Computed values

| Compound | Space group | Functional | Interband part of Im ε(ω) at a photon energy of 3 eV | Interband part of Im ε(ω) at a photon energy of 5 eV |
|---|---|---|---|---|
| Al1 Hf1 Ru2 | P4/mmm | r²SCAN | 15 | 15 |